NbAl₃ (niobium trialuminide) (I4/mmm, No. 139), tI8 D0₂₂, shear loading on (001) toward [110], all other stresses relaxed; r²SCAN; volume change (at 1.4% shear strain) 0.0 %; volume change (at 3.5% shear strain) 0.1 %; volume change (at 7% shear strain) 0.4 %; volume change (at 10.5% shear strain) 1.0 %; volume change (at 14% shear strain) 1.7 %; volume change (at 17.5% shear strain) 2.5 %
anatase (titania), Mg-N pair (Mg_Ti–N_O), charge 0, spin 1/2, about Cs symmetry, nucleus: Mg with 5 O at 1.95 to 2.09 Å, part of the defect, 2.71 Å from the atom with the most spin; PBEsol on HSE06 geometries (remark: the isotropic part lacks core polarization); isotropic ²⁵Mg hyperfine coupling a 0.10 MHz; axial ²⁵Mg hyperfine coupling b (A∥ = a + 2b) -0.15 MHz
[Fe(CH₂N₅)(OH)(H₂O)₄](aq), octahedral, quintet, ligand bound by 1 ring N; ligand, in any protonation state: 5-aminotetrazolate; ωB97M-V/SMD//B3LYP-D4 with no outer waters; Wiberg bond order from Fe to the ligand's ring N 0.21; Wiberg bond order from Fe to hydroxide 0.37; lowest Wiberg bond order from Fe to water 0.11; highest Wiberg bond order from Fe to water 0.12
Ti₃₀Al₄₅C₂₅ as a non-crystalline solid, formed by rapid cooling of the melt; r²SCAN on PBEsol geometries (remark: some light atoms bonded to each other; a learned potential made the glass); density of states at the Fermi level 0.45 states/(eV atom)